DFT results

| Crystal | Symmetry | System | Functional | Remark | Result | experimental value |
|---|---|---|---|---|---|---|
| Cu16Zn8GeSi8Te15S16 | P1 | - | r2SCANh | - | density 5.09 g/cm³ | - |
| Al4Ge3O12 | C2/m | - | HSE | - | least vertical distance from the electrons' band to the next, near its edge, in HSE06, up to 5 eV 2.04 eV | - |
| Mg6Zn7SnTe7Se7 | R3 | start: r²SCAN | GW (G₀W₀@r2SCAN) | - | calculated band gap 2.72 eV | - |
| LaHfSiB3O10 | Pc | - | HSE | - | calculated least direct gap 6.46 eV; density 5.63 g/cm³; energy above competing phases 79 meV/atom | - |
| SrTh3Sb2 | P4/nmm | - | r2SCAN+rVV10 | - | shear modulus 28 GPa; Young's modulus 75 GPa | - |
| PdHf7O16 | P1 | - | HSE | - | calculated band gap with spin-orbit coupling 2.90 eV | - |
| CsZr2N3 | P-3m1 | - | HSE | - | calculated band gap 2.05 eV | - |
| ZnPtO3 | R-3 | - | HSE | - | calculated least direct gap 3.46 eV; calculated band gap with spin-orbit coupling 3.32 eV | - |
| CuMn14S14At | I-4 | - | r2SCAN+U | - | bulk modulus 58 GPa | - |
| Nb3W2SiB2 | Fmm2 | - | r²SCAN | - | bulk modulus 265 GPa | - |
| β-HfB2O5(011) slab | - | - | GGA-PBEsol | - | surface energy 1.11 J/m2 | - |
| K4Sc14S21 | C2/m | - | GGA-PBEsol | - | shear modulus 29 GPa; Young's modulus 73 GPa | - |
| KLaMgWO6 | Pc | - | r²SCAN | - | bulk modulus 138 GPa | - |
| Be2Au4O5(OH)3F3 | P21/m | - | r2SCAN+rVV10 | - | bulk modulus 99 GPa | - |
| AgInGeS4 | I-4 | - | HSE | - | calculated band gap 2.60 eV | - |
| silver orthovanadate (Ag3VO4) | P-43n | - | r2SCAN+U | - | net magnetic moment 0.00 μB/atom | - |
| K5As4 | P-1 | - | r2SCAN+rVV10 | the magnetic order is undecided | net magnetic moment 0.04 μB/atom | - |
| Sr3Lu(BO3)3 | P63mc | - | HSE | - | calculated band gap 5.44 eV | - |
| Li3YIn2S6 | C2/m | - | HSE06+D3 | - | volume 18.0 Å³/atom | - |
| CsNdS2 | P63/mmc | - | r²SCAN | - | density 4.51 g/cm³ | - |
| LiAlC | R-3m | - | RPA on RPBE's orbitals, for r2SCAN+rVV10's lowest face | - | surface energy by the RPA 0.58 J/m² | - |
| Mg11CdSb6N18 | P1 | - | r²SCAN | - | bulk modulus 125 GPa | - |
| ZnGa2GeN4 | I-42m | - | r²SCAN | - | net magnetic moment 0.00 μB/atom | - |
| HgV2O6 | P-1 | - | r2SCAN+rVV10 | - | shear modulus 20 GPa; Young's modulus 54 GPa | - |
| YCu2ScTe2Se2 | P3m1 | - | HSE | - | net magnetic moment 0.00 μB/atom | - |
| tellurium(VI) oxide (TeO3) | R-3c | - | r2SCAN+rVV10 | - | density 6.45 g/cm³; energy above competing phases -79 meV/atom; cohesive energy 3.77 eV/atom | density 5.07 g/cm³ |
| Tb6YTe8 | Fm-3m | H interstitial | r2SCAN+rVV10 | 4f moments left out | change of the cell's net moment with one H atom added 0.00 μB | - |
| magnesium difluoride (MgF2) | P-31m | - | r²SCAN | - | shear modulus 57 GPa; Young's modulus 144 GPa | MgF2 (P42/mnm): Young's modulus 138 GPa (298 K); MgF2 (tetragonal, P42/mnm): shear modulus 54.66 GPa |
| YAsTe | Pnma | - | r2SCAN+rVV10 | - | shear modulus 48 GPa; Young's modulus 118 GPa | - |
| Zn2Ni3O8 | C2/m | - | HSE | - | calculated band gap 2.40 eV | - |
| BaSr3HfSnO7S | C2/m | - | HSE | - | calculated band gap 4.42 eV | - |
| Zn2Ni(BF4)2F6 | R-3 | - | r2SCAN+rVV10 | - | bulk modulus 34 GPa | - |